## tetragonal Zr4NbAu3 [P4/mmm], Pd on the Au site (Pd_Au) (8-fold site), 1 in every 12 substituted
r²SCAN+D3(BJ)+SOC results
mean density of states in a window of roughly ±0.4 eV centred on EF: 1.057 states/eV per atom

## hexagonal Zr5Sb3 [P63/mcm], neutral Zr vacancy (V_Zr) (8-fold site), in the zirconium-rich limit, using a cell of 32 atoms
DFT-HSE06 results
remark: doubtful: it includes the strain energy of another functional's geometry
E_f: 1.28 eV

## tetragonal Cs2TlVSe4 [I-42m], Pb on the Tl site (Pb_Tl), 1 in every 4 substituted
r²SCAN+rVV10 results
cell spin magnetic moment: 1 μB
maximum local spin moment: 0.700 μB

## cubic TiFeCo4 [F-43m], Ni on the Co site (Ni_Co), 1 in every 16 substituted
DFT-PBEsol results
remark: doubtful
substitutional energy: -0.01 eV

## monoclinic SnSbTe3 [P21/m], ultrathin sheet, layer count 1
rVV10 results
ΔEf: -0.06 eV atom⁻¹

## tetragonal LaCoGa6 [P4/mmm], neutral antisite Ga on the La sublattice (Ga_La), 32-atom host supercell
DFT-r2SCAN results
remark: doubtful: the cell's symmetry or starting geometry may have kept it from a lower structure
average outward breathing displacement of the defect's nearest neighbours: -0.021 Å
greatest distance moved by any host atom: 0.148 Å

## (001) monoclinic Ca2W2N5 surface [C2/m], 11.4 Å slab
r²SCAN+SOC results
electron work function: 2.72 eV

## (111) CaF2-type UN2 surface, 9.0 Å slab
DFT-HSE06 results
electron affinity χ: 4.32 eV

## CaSc4NiO8 [R3m], Cl substituting for O (next to 1 Ni and 3 Sc), 1 in 16
PBEsol+DMFT results
long-time d-shell moment in the paramagnet (maximum over sites): 1.877 μB
max. instantaneous d moment: 1.915 μB

## (100) tetragonal NpAs2 surface [P4/nmm], 5.9 Å slab
DFT-r2SCAN results
electron work function: 4.08 eV

## ZrTi3Ta4Ge4 [Amm2]
DFT-r2SCAN results
density: 9.880 g cm⁻³
mean nearest-neighbour distance: 2.678 Å
length of lattice vector a: 5.398 Å
unit cell dimension b: 5.398 Å
length of lattice vector c: 14.41 Å
avg. distance from Ti to its 5 NNs: 2.728 Å

## rhombohedral BiAlO3 [R3c], Pt substituting for Al, 1 in 8
DFT-r2SCAN results
substitutional energy: 9.21 eV

## triclinic TaMo3Se6Te2 [P1], Br on the Te site (Br_Te) (next to 1 Mo and 2 Ta), 1 in every 4 substituted
MGGAC results
mean density of states in a window of roughly ±0.4 eV centred on EF: 0.218 states/eV per atom

## (110) cubic V3Mn surface [Fm-3m], 8.2 Å slab
MVS results
mean density of states in a window of roughly ±0.2 eV centred on EF: 1.077 states/eV per atom

## monoclinic La5Pb2O12 [C2/m]
DFT-HSE06 results
theoretical band-gap energy: 0.00 eV

## tetragonal CoAuSn4 [P4/mmm]
PET-OMat-S (machine-learned potential) results
ΔEf: -0.09 eV atom⁻¹

## trigonal Co7Pd2Ni5 [P3m1], Au on the Pd site (Au_Pd) (next to 6 Ni and 6 Pd), dopant: Au, 16.7%
DFT-r2SCAN results
mean density of states in a window of roughly ±0.4 eV centred on EF: 0.974 states/eV per atom
near-EF spin polarization: -69.96 %
cell spin magnetic moment: 50.48 μB
maximum local spin moment: 1.994 μB

## hexagonal Zr5Sn3C [P63/mcm], Sb on the Sn site (Sb_Sn), 1 in every 12 substituted
HSEsol results
mean density of states in a window of roughly ±0.4 eV centred on EF: 0.423 states/eV per atom

## Pt3Sn2 [Pnma], (110) surface, 8.9 Å film
DFT-r2SCAN results
mean nearest-neighbour distance: 2.642 Å
film thickness measured between the outermost atomic centers: 7.390 Å
minimum interatomic distance: 2.585 Å

## cubic La2O3, Ta on the La site (Ta_La) (site 1 of 2), 1 in every 16 substituted
DFT-PBEsol results
substitutional energy: 3.74 eV

## trigonal HfZr4Se7Te3 [P3m1], neutral antisite Hf on the Zr sublattice (Hf_Zr) (site 2 of 4), 45-atom host supercell
r²SCAN+D3(BJ) results
average outward breathing displacement of the defect's nearest neighbours: -0.021 Å
greatest distance moved by any host atom: 0.030 Å

## BeCd3S4 [I-42m], (100) surface, 8.4 Å film
r²SCAN+rVV10 results
theoretical band-gap energy: 0.91 eV

## minium (Pb3O4), Mn on the Pb site (Mn_Pb) (3-fold site), 1 in every 12 substituted
r²SCAN+rVV10 results
substitutional energy: -0.43 eV

## Y4Rh3Bi8 [P-4m2], neutral Rh-on-Bi antisite (site 3 of 4), 30-atom cell, from the pure elements
optB88-vdW results
remark: doubtful: it includes the strain energy of another functional's geometry
E_f: 1.25 eV